DFT results

| formula | symmetry | case | observed | method | remark | result |
|---|---|---|---|---|---|---|
| ordered Si0.5Sn0.5 | No. 51 | Sb_{Si}, 25% Sb | - | GGA-PBEsol | - | unit cell dimension a 4.595 Å; lattice parameter b 4.264 Å; cell length c 5.879 Å; average bond length at the dopant site (4 nearest neighbors) 2.780 Å; relative change in volume per atom 8.023 % |
| Ta2O5 | No. 65 | - | - | r²SCAN | - | unit cell dimension a 3.838 Å; lattice parameter b 13.04 Å; cell length c 3.858 Å |
| BiMn2SbO6 | R3 | Cr substituting for Mn (site 1 of 2), 1 in 6 | - | GGA-PBE | - | unit cell dimension a 5.593 Å; cell length c 14.04 Å; average bond length at the dopant site (6 nearest neighbors) 2.013 Å; relative change in volume per atom -0.621 % |
| ordered In0.75Al0.25P0.25As0.75 | No. 156 | Cd_{In} (site 3 of 3), 1 in 12 | - | GGA-PBEsol | - | unit cell dimension a 4.172 Å; cell length c 13.83 Å; average bond length at the dopant site (4 nearest neighbors) 2.556 Å; relative change in volume per atom -0.267 % |
| TlSbO2 | P4mm | under -2.25% of biaxial strain in the (001) plane (on the ordered crystal's own axes) | - | rev-vdW-DF2 | - | unit cell dimension a 3.715 Å |
| Pt2Ga3 | No. 164 | - | a = 4.22, c = 5.17 Å (D5_13) | GGA-PBEsol | - | unit cell dimension a 4.225 Å; cell length c 5.260 Å |
| W2CSi | No. 187 | - | - | GGA-PBEsol | - | unit cell dimension a 2.971 Å; cell length c 6.505 Å; mass per unit volume 13.62 g/cc; avg. NN distance rNN 2.289 Å; mean interatomic distance between tungsten and its 3 nearest neighbouring atoms 2.209 Å |
| ordered Cd0.5Hg0.5S | No. 25 | - | - | GGA-PBE | - | unit cell dimension a 4.224 Å; lattice parameter b 4.224 Å; cell length c 17.86 Å |
| ordered ZnSe0.5Te0.5 | No. 160 | - | - | r²SCAN | - | unit cell dimension a 4.170 Å; cell length c 20.40 Å |
| ordered AlIn0.5Ga0.5O3 | No. 146 | Mo_{Al} (site 2 of 2), 1 in 8 | - | r²SCAN | - | unit cell dimension a 5.042 Å; cell length c 13.54 Å; average bond length at the dopant site (6 nearest neighbors) 2.096 Å; relative change in volume per atom 2.872 % |
| B3 AlP | - | - | a = 5.42 Å (zinc blende) | GGA-PBEsol | - | unit cell dimension a 5.471 Å |
| NiAl5 | P2/m | - | - | r²SCAN | - | unit cell dimension a 4.733 Å; lattice parameter b 2.803 Å; cell length c 6.554 Å; mass per unit volume 3.698 g/cc; avg. NN distance rNN 2.632 Å; lattice angle β of the conventional cell 90.71 ° |
| Ge3N4 | No. 220 | C_{N}, 6.25% C | - | GGA-PBEsol | - | unit cell dimension a 6.836 Å; average bond length at the dopant site (3 nearest neighbors) 1.902 Å; relative change in volume per atom 1.049 % |
| Ti4CN3 | P4/mmm | S substituting for N (site 2 of 2), 1 in 12 | - | GGA-PBE | - | unit cell dimension a 3.055 Å; cell length c 8.638 Å; average bond length at the dopant site (6 nearest neighbors) 2.343 Å; relative change in volume per atom 3.702 % |
| Heusler Ni2MgSn | - | - | a = 6.1 Å (L2_1) | GGA-PBE | - | unit cell dimension a 6.179 Å; mass per unit volume 7.330 g/cc; avg. NN distance rNN 2.676 Å; mean interatomic distance between magnesium and its 8 nearest neighbouring atoms 2.676 Å |
| SnSi2Ge3 | No. 156 | - | - | GGA-PBE | - | unit cell dimension a 4.103 Å; cell length c 10.11 Å |
| SrIrO3 | No. 63 | - | - | GGA-PBE | - | unit cell dimension a 3.276 Å; lattice parameter b 10.28 Å; cell length c 7.515 Å |
| ordered W0.5Mo0.5Se2 | No. 187 | As_{Se} (next to 3 Mo), 1 in 16 | - | rVV10 | - | unit cell dimension a 3.360 Å; cell length c 13.03 Å; average bond length at the dopant site (3 nearest neighbors) 2.581 Å; relative change in volume per atom -0.513 % |
| CuAl3 | No. 123 | - | - | r²SCAN | - | unit cell dimension a 2.773 Å; cell length c 7.585 Å |
| ordered Sr3Si0.5Ge0.5O | No. 44 | - | - | GGA-PBEsol | - | unit cell dimension a 7.060 Å; lattice parameter b 10.00 Å; cell length c 7.098 Å |
| VMo2NbO8 | No. 47 | - | - | GGA-PBEsol | doubtful | unit cell dimension a 2.771 Å; lattice parameter b 6.789 Å; cell length c 6.866 Å |
| PtHg4 | No. 229 | Mg_{Hg}, 12.5% Mg | - | r²SCAN | - | unit cell dimension a 6.272 Å; average bond length at the dopant site (2 nearest neighbors) 2.608 Å; relative change in volume per atom -1.603 % |
| La5Sb3 | No. 193 | Zr_{La} (8-fold site), 1 in 20 | - | r²SCAN | - | unit cell dimension a 9.538 Å; cell length c 6.619 Å; average bond length at the dopant site (8 nearest neighbors) 3.278 Å; relative change in volume per atom -1.806 % |
| SnPtSSe3 | P3m1 | - | - | PBE+D3(BJ) | - | unit cell dimension a 3.769 Å; cell length c 10.64 Å |